Computed values

crystal	symmetry	system	method	remark	result
LiAgBi2O6	R3	-	DFT (r2SCAN)	-	average volume per atom 14 A^3/atom
RbFe$_2$As$_2$(101) surface	I4/mmm, no. 139	3.6 Å film	DFT (PBEsol)	-	mean nearest-neighbor separation 2.534 angstrom; height difference between the highest and lowest nuclei in the film 2.686 angstrom; shortest interatomic distance d$_{min}$ 2.301 angstrom
InAlS$_3$	R3c, no. 161	tin substitutional on indium, 1 in 6	DFT (PBE)	-	unit-cell parameter a 6.389 angstrom; lattice parameter c 17.04 angstrom; average bond length at the dopant site (6 nearest neighbors) 2.700 angstrom; lattice volume change on a per-atom basis 0.788 %
HfAl3	C2/m	Ti substituting for Hf, 1 in 8	DFT (PBEsol)	-	unit-cell parameter a 5.591 angstrom; unit cell dimension b 5.592 angstrom; lattice parameter c 8.955 angstrom; average bond length at the dopant site (12 nearest neighbors) 2.839 angstrom; lattice volume change on a per-atom basis -0.936 %
ZrTiSi$_4$(010) surface	P2$_1$/m, no. 11	7.3 Å film	r²SCAN+rVV10	-	vacuum work function 4.5 eV
Sr7Mg	P-6m2	-	PBE+D3(BJ)	doubtful: it includes the strain energy of another functional's geometry	ΔE$_{mix}$ vs. P63/mmc Sr and P63/mmc Mg 38.77 meV/atom
CaPbTi$_2$O$_6$	Pmm2, no. 25	-	WC	-	formation energy per atom -2.8 eV atom⁻¹
BaSrPI	R3m	(11-20) surface, 6.9 Å film	DFT (PBEsol)	-	conduction band minimum below the vacuum level 2.3 eV
Si$_3$Ge$_5$	P$\bar{4}$2m, no. 111	neutral germanium vacancy (next to 4 Ge), under -1% of biaxial strain in the (001) plane, 32-atom cell	DFT (PBE)	-	avg. 1NN radial relaxation around the defect (+ outward, − inward) -0.310 angstrom; largest displacement of a host atom 0.382 angstrom
Al$_5$InAs$_3$P$_3$	P1, no. 1	-	DFT (PBEsol)	-	formation energy per atom -0.4 eV atom⁻¹
GeSiC$_2$	P$\bar{4}$m2, no. 115	neutral germanium-on-silicon antisite, 32-atom cell	DFT (PBE)	-	avg. 1NN radial relaxation around the defect (+ outward, − inward) 0.076 angstrom; largest displacement of a host atom 0.076 angstrom
clinopyroxene MgGeO$_3$(001) surface	-	7.7 Å film	DFT (PBE)	-	conduction band minimum below the vacuum level 4.7 eV
ScInAl2N4	I-4	Pb substituting for In, 1 in 4	DFT (r2SCAN)	-	substitution energy 2.6 eV
YAuGe(11$\bar{2}$0) surface	P6$_3$mc, no. 186	6.6 Å film	r²SCAN+rVV10	doubtful	density of states within about 0.2 eV of the Fermi energy 0.602 states/eV per atom
AgPb	Pm$\bar{3}$m, no. 221	neutral carbon in an interstitial position, 32-atom cell, Ag-rich	PET-MAD-S 1.6 (machine-learned potential)	-	defect formation enthalpy ΔH$_f$ 2.7 eV
BaSrTi$_2$Te$_6$	P$\bar{6}$m2, no. 187	-	DFT (LDA)	doubtful: it includes the strain energy of another functional's geometry	ΔE$_{mix}$ vs. P63/mmc BaTiTe$_3$ and P63/mmc SrTiTe$_3$ 1.200 meV/atom
A15 V$_3$Ir	Pm$\bar{3}$n, no. 223	-	DFT (r2SCAN)	-	density of states within about 0.4 eV of the Fermi energy 0.726 states/eV per atom
Cd$_2$SSe(110) surface	P4/mmm, no. 123	13.8 Å film	r²SCAN+rVV10	-	valence band maximum below the vacuum level 5.3 eV
BiSbI$_6$	R3, no. 146	-	PBE+D3(BJ)	-	static dielectric constant 15
NaLiGa8	C2/m	(010) surface, 6.3 Å film	r²SCAN+D3(BJ)-ATM	doubtful: it includes the strain energy of another functional's geometry	specific surface energy 0.8 J/m^2
cubic Laves phase YIr$_2$	-	hafnium substitutional on yttrium, 1 in 8	MS2	doubtful: it includes the strain energy of another functional's geometry	substitution energy 0.5 eV
PtPdGeSi	Pmn2$_1$, no. 31	-	SevenNet-l3i5 (machine-learned potential)	-	formation energy per atom -0.6 eV atom⁻¹
Al3In3Ga2P2As6	Pm	-	DFT (r2SCAN)	doubtful: it includes the strain energy of another functional's geometry	ΔE$_{mix}$ vs. Pm In$_3$GaPAs$_3$ and Pm Al$_3$GaPAs$_3$ 9.197 meV/atom
HfNbS$_4$	P$\bar{3}$m1, no. 164	neutral sulfur vacancy (next to 3 Hf), 24-atom cell, from the pure elements	PBE+D3(BJ)	-	defect formation enthalpy ΔH$_f$ 4.0 eV